Calculated properties

Y2Ga3Al3(BO3)8 (P1, #1) / r²SCAN / n(Y 4d) per atom summed over filled states 1.0 / barycentre of the filled part of the Y 4d band referenced to the valence band edge E_v -3.12 eV / n(Ga 4s) per atom summed over filled states 0.5 / barycentre of the filled part of the Ga 4s band referenced to the valence band edge E_v -6.63 eV / n(Ga 4p) per atom summed over filled states 0.8 / barycentre of the filled part of the Ga 4p band referenced to the valence band edge E_v -4.49 eV
SrFeAl4 (Pmma, #51) / r²SCAN / n(Fe 3d) per atom summed over filled states 7.0 / iron 3d band centre (filled states only, Fermi level at zero) -2.07 eV / n(Al 3p) per atom summed over filled states 2.3 / aluminum 3p band centre (filled states only, Fermi level at zero) -3.03 eV
La2Sc2Ga2O (I4/mmm, #139) / r²SCAN / n(Ga 4s) per atom summed over filled states 1.2 / gallium 4s band centre (filled states only, Fermi level at zero) -6.03 eV / n(Ga 4p) per atom summed over filled states 2.5 / gallium 4p band centre (filled states only, Fermi level at zero) -1.37 eV / n(O 2p) per atom summed over filled states 4.9 / oxygen 2p band centre (filled states only, Fermi level at zero) -6.09 eV
La3Mg3IrIn2 (P-62m) / r²SCAN / n(La 5d) per atom summed over filled states 2.3 / lanthanum 5d band centre (filled states only, Fermi level at zero) -1.64 eV / n(La 4f) per atom summed over filled states 0.2 / lanthanum 4f band centre (filled states only, Fermi level at zero) -1.40 eV / n(Ir 5d) per atom summed over filled states 8.2 / iridium 5d band centre (filled states only, Fermi level at zero) -2.44 eV
Tl2BaSn2S4 (C2/m, #12) / r²SCAN+rVV10 / n(Tl 6s) per atom summed over filled states 1.8 / barycentre of the filled part of the Tl 6s band referenced to the valence band edge E_v -5.48 eV / n(Tl 6p) per atom summed over filled states 1.1 / n(Ba 5p) per atom summed over filled states 6.0 / barycentre of the filled part of the Ba 5p band referenced to the valence band edge E_v -13.30 eV / n(Sn 5s) per atom summed over filled states 1.5
NdMnSbO (P4/nmm, #129) / r²SCAN / n(Nd 5d) per atom summed over filled states 1.4 / barycentre of the filled part of the Nd 5d band referenced to the valence band edge E_v -4.26 eV / n(Mn 3d) per atom summed over filled states 5.5 / barycentre of the filled part of the Mn 3d band referenced to the valence band edge E_v -3.24 eV / n(Sb 5s) per atom summed over filled states 1.7 / barycentre of the filled part of the Sb 5s band referenced to the valence band edge E_v -9.48 eV
silver antimonate (C2/m, #12) / r²SCAN / n(O 2p) per atom summed over filled states 5.0 / barycentre of the filled part of the O 2p band referenced to the valence band edge E_v -3.71 eV
stannite silver zinc tin sulfide / r²SCAN / n(Ag 4d) per atom summed over filled states 9.8 / barycentre of the filled part of the Ag 4d band referenced to the valence band edge E_v -3.12 eV / n(Zn 3d) per atom summed over filled states 10 / barycentre of the filled part of the Zn 3d band referenced to the valence band edge E_v -6.80 eV / n(Sn 5s) per atom summed over filled states 1.2 / barycentre of the filled part of the Sn 5s band referenced to the valence band edge E_v -8.94 eV
NaYbAs2O7 (C2) / r²SCAN / n(As 4p) per atom summed over filled states 1.2 / barycentre of the filled part of the As 4p band referenced to the valence band edge E_v -4.99 eV / n(O 2p) per atom summed over filled states 5.0 / barycentre of the filled part of the O 2p band referenced to the valence band edge E_v -2.60 eV
Ba5Cr5O14 (C2/m) / r²SCAN+U / n(Ba 5p) per atom summed over filled states 5.9 / barycentre of the filled part of the Ba 5p band referenced to the valence band edge E_v -11.92 eV / n(Cr 3d) per atom summed over filled states 4.0 / barycentre of the filled part of the Cr 3d band referenced to the valence band edge E_v -3.39 eV / n(O 2p) per atom summed over filled states 5.1 / barycentre of the filled part of the O 2p band referenced to the valence band edge E_v -3.57 eV
SrMg4In8 (I4/mmm, #139) / r²SCAN / n(In 5s) per atom summed over filled states 1.4 / indium 5s band centre (filled states only, Fermi level at zero) -5.21 eV / n(In 5p) per atom summed over filled states 2.4 / indium 5p band centre (filled states only, Fermi level at zero) -3.03 eV
LiCePu2S4 (P2/m, #10) / r²SCAN / n(Ce 5d) per atom summed over filled states 2.0 / n(Ce 4f) per atom summed over filled states 1.2 / cerium 4f band centre (filled states only, Fermi level at zero) -0.59 eV / n(Pu 6d) per atom summed over filled states 2.1 / n(Pu 5f) per atom summed over filled states 5.5 / plutonium 5f band centre (filled states only, Fermi level at zero) -1.07 eV